DFT results

Q: What does r²SCAN give for tetragonal Pd12Mn3Mg [No. 123]?
A: The Mn 3d contribution to N(E_F) in states per eV per Mn atom is 0.22 and the Pd 4d contribution to N(E_F) in states per eV per Pd atom is 0.89.

Q: What does r²SCAN give for tetragonal BiTiZr [No. 139]?
A: The Zr 4d contribution to N(E_F) in states per eV per Zr atom is 0.73, the Ti 3d contribution to N(E_F) in states per eV per Ti atom is 0.52, the Bi 6s contribution to N(E_F) in states per eV per Bi atom is 0.005 and the Bi 6p contribution to N(E_F) in states per eV per Bi atom is 0.072.

Q: What does r2SCAN+rVV10 give for Ba2SnSbTe5 [Cmc21]?
A: The Ba 5d contribution to N(E_F) in states per eV per Ba atom is 0.081, the Sn 5s contribution to N(E_F) in states per eV per Sn atom is 0.34, the Sn 5p contribution to N(E_F) in states per eV per Sn atom is 0.093, the Sb 5s contribution to N(E_F) in states per eV per Sb atom is 0.011, the Sb 5p contribution to N(E_F) in states per eV per Sb atom is 0.43 and the Te 5s contribution to N(E_F) in states per eV per Te atom is 0.019.

Q: What does r²SCAN give for monoclinic Ti2TeS2 [No. 11]?
A: The Ti 3d contribution to N(E_F) in states per eV per Ti atom is 0.81, the Te 5s contribution to N(E_F) in states per eV per Te atom is 0.003, the Te 5p contribution to N(E_F) in states per eV per Te atom is 0.11 and the S 3p contribution to N(E_F) in states per eV per S atom is 0.066.

Task: estimate the r²SCAN result for orthorhombic MoV2Ta3 [No. 65].
Answer: Ta 5d contribution to N(E_F) in states per eV per Ta atom 0.61, V 3d contribution to N(E_F) in states per eV per V atom 0.95 and Mo 4d contribution to N(E_F) in states per eV per Mo atom 0.51

Task: estimate the r²SCAN result for orthorhombic ordered PdIn0.5Ga2.5 [No. 71].
Answer: Pd 4d contribution to N(E_F) in states per eV per Pd atom 0.19, In 5s contribution to N(E_F) in states per eV per In atom 0.12, In 5p contribution to N(E_F) in states per eV per In atom 0.28, Ga 4s contribution to N(E_F) in states per eV per Ga atom 0.099 and Ga 4p contribution to N(E_F) in states per eV per Ga atom 0.25

Task: estimate the r²SCAN result for tetragonal CuIrSc2 [No. 123].
Answer: Sc 3d contribution to N(E_F) in states per eV per Sc atom 0.51, Ir 5d contribution to N(E_F) in states per eV per Ir atom 0.17 and Cu 3d contribution to N(E_F) in states per eV per Cu atom 0.12

Q: What does r²SCAN give for MgCu4Zn2 [I4/mmm]?
A: The Cu 3d contribution to N(E_F) in states per eV per Cu atom is 0.079 and the Zn 3d contribution to N(E_F) in states per eV per Zn atom is 0.008.

Q: What does r²SCAN give for tetragonal Ni3Fe [No. 123]?
A: The Fe 3d contribution to N(E_F) in states per eV per Fe atom is 0.53 and the Ni 3d contribution to N(E_F) in states per eV per Ni atom is 1.23.

Q: What does r²SCAN give for orthorhombic Nb2BN [No. 63]?
A: The Nb 4d contribution to N(E_F) in states per eV per Nb atom is 0.43, the B 2p contribution to N(E_F) in states per eV per B atom is 0.047 and the N 2p contribution to N(E_F) in states per eV per N atom is 0.083.

Task: estimate the r²SCAN result for cubic ordered VW0.5Mo0.5 [No. 225].
Answer: V 3d contribution to N(E_F) in states per eV per V atom 0.67, W 5d contribution to N(E_F) in states per eV per W atom 0.51 and Mo 4d contribution to N(E_F) in states per eV per Mo atom 0.52

Q: What does r²SCAN give for monoclinic Sc6GeSi2Se3 [No. 12]?
A: The Sc 3d contribution to N(E_F) in states per eV per Sc atom is 0.21, the Ge 4s contribution to N(E_F) in states per eV per Ge atom is 0.001, the Ge 4p contribution to N(E_F) in states per eV per Ge atom is 0.17, the Si 3p contribution to N(E_F) in states per eV per Si atom is 0.16 and the Se 4p contribution to N(E_F) in states per eV per Se atom is 0.046.

Task: estimate the r²SCAN result for orthorhombic Ga3EuLaO7 [No. 35].
Answer: O 2p contribution to N(E_F) in states per eV per O atom 0.004

Task: estimate the r²SCAN result for monoclinic Zn2Pd4Ba3 [No. 12].
Answer: Ba 5d contribution to N(E_F) in states per eV per Ba atom 0.65, Pd 4d contribution to N(E_F) in states per eV per Pd atom 0.18 and Zn 3d contribution to N(E_F) in states per eV per Zn atom 0.010

Task: estimate the r²SCAN result for monoclinic PdIr5Ti6 [No. 12].
Answer: Ti 3d contribution to N(E_F) in states per eV per Ti atom 0.78, Ir 5d contribution to N(E_F) in states per eV per Ir atom 0.24 and Pd 4d contribution to N(E_F) in states per eV per Pd atom 0.21

Q: What does r²SCAN give for orthorhombic Sn2Ir2RhMgY3 [No. 38]?
A: The Y 4d contribution to N(E_F) in states per eV per Y atom is 0.51, the Rh 4d contribution to N(E_F) in states per eV per Rh atom is 0.31, the Ir 5d contribution to N(E_F) in states per eV per Ir atom is 0.37, the Sn 5s contribution to N(E_F) in states per eV per Sn atom is 0.029 and the Sn 5p contribution to N(E_F) in states per eV per Sn atom is 0.47.

Task: estimate the r²SCAN result for hexagonal GaCo3Zr2 [No. 194].
Answer: Zr 4d contribution to N(E_F) in states per eV per Zr atom 0.54, Co 3d contribution to N(E_F) in states per eV per Co atom 0.46, Ga 4s contribution to N(E_F) in states per eV per Ga atom 0.008 and Ga 4p contribution to N(E_F) in states per eV per Ga atom 0.18

Q: What does r²SCAN give for hexagonal Ga3Pd2RuSc3 [No. 189]?
A: The Sc 3d contribution to N(E_F) in states per eV per Sc atom is 0.73, the Ru 4d contribution to N(E_F) in states per eV per Ru atom is 0.67, the Pd 4d contribution to N(E_F) in states per eV per Pd atom is 0.13, the Ga 4s contribution to N(E_F) in states per eV per Ga atom is 0.021 and the Ga 4p contribution to N(E_F) in states per eV per Ga atom is 0.61.

Q: What does r²SCAN give for trigonal Zn6RhY2 [No. 164]?
A: The Y 4d contribution to N(E_F) in states per eV per Y atom is 1.17, the Rh 4d contribution to N(E_F) in states per eV per Rh atom is 0.58 and the Zn 3d contribution to N(E_F) in states per eV per Zn atom is 0.012.

Q: What does r²SCAN give for tetragonal Al2AuPd9 [No. 123]?
A: The Pd 4d contribution to N(E_F) in states per eV per Pd atom is 0.82, the Au 5d contribution to N(E_F) in states per eV per Au atom is 0.23 and the Al 3p contribution to N(E_F) in states per eV per Al atom is 0.14.

Task: estimate the r2SCAN+U result for cubic Co3Ac4NaO12 [No. 204].
Answer: Co 3d contribution to N(E_F) in states per eV per Co atom 0.21, Ac 6d contribution to N(E_F) in states per eV per Ac atom 0.003, Ac 5f contribution to N(E_F) in states per eV per Ac atom 0.005 and O 2p contribution to N(E_F) in states per eV per O atom 0.084

Q: What does r²SCAN give for monoclinic Au3Pd6Cr [No. 11]?
A: The Cr 3d contribution to N(E_F) in states per eV per Cr atom is 1.96, the Pd 4d contribution to N(E_F) in states per eV per Pd atom is 0.88 and the Au 5d contribution to N(E_F) in states per eV per Au atom is 0.21.

Q: What does r2SCAN+rVV10 give for cubic AuSr3N [No. 221]?
A: The Sr 4d contribution to N(E_F) in states per eV per Sr atom is 0.46, the Au 5d contribution to N(E_F) in states per eV per Au atom is 0.030 and the N 2p contribution to N(E_F) in states per eV per N atom is 0.15.

Q: What does r²SCAN give for orthorhombic BeScB4 [No. 55]?
A: The Sc 3d contribution to N(E_F) in states per eV per Sc atom is 0.24 and the B 2p contribution to N(E_F) in states per eV per B atom is 0.072.